compound; space group; case; method; remark; result
Ir₃RhLa₂P₄; P4̄m2; -; r²SCAN; -; 66 component of the elastic stiffness tensor in Voigt notation 70.2 GPa
VZrAt₆; P3̄1m; -; r2SCAN+rVV10 shifted to the HSE06 gap; -; 589 nm absorption coefficient due to k-conserving transitions 7.6 per μm
Sc2PdPt2Zn; Ibam; -; r²SCAN; -; "principal component of the electric field gradient at the platinum site -10.9 ×10²¹ V/m²; platinum electric field gradient (EFG) asymmetry parameter 0.66"
MnNdSi; P4/nmm; -; r²SCAN; -; "DOS at EF 0.18 per eV per atom; γ_band 1.29 mJ/(mol K²); M_tot (excl. 4f) 0.00 μB per formula unit"
Zn₂FeSc₃; P4/mmm; -; r2SCAN with spin–orbit coupling; -; "orbital magnetic moment of iron with spins along c 0.055 μ_B; orbital moment μL of Fe for spins parallel to the a axis 0.059 μ_B"
PbB₅O₇F₃; Cmc2₁; -; r²SCAN; -; "root mean square displacement (RMSD) of Pb along the crystallographic a axis at 298 K 0.085 Å; Pb rms displacement from equilibrium along b, ⟨u_b²⟩^(1/2), at 298 K 0.114 Å; rms displacement of Pb along c at 298 K 0.097 Å; root mean square displacement (RMSD) of B along the crystallographic a axis at 298 K 0.074 Å; B rms displacement from equilibrium along b, ⟨u_b²⟩^(1/2), at 298 K 0.119 Å; rms displacement of B along c at 298 K 0.086 Å"
MoW₃Se₄S₄; P3m1; electrons in the conduction band; HSE06 with spin–orbit coupling; -; "highest power factor normalised by the relaxation time at room temperature 8.7 ×10¹⁰ W/(m K² s); highest power factor normalised by the relaxation time at 600 K 18 ×10¹⁰ W/(m K² s); highest power factor normalised by the relaxation time at 900 K 35 ×10¹⁰ W/(m K² s)"
Fmmm Cs2P3(001) on C2/c Bi2Se3O10(110); -; -; r2SCAN+rVV10 with HSE06 band edges; this method missed its lab check; band offset CBM(Cs₂P₃) − CBM(Bi₂Se₃O₁₀) -0.11 eV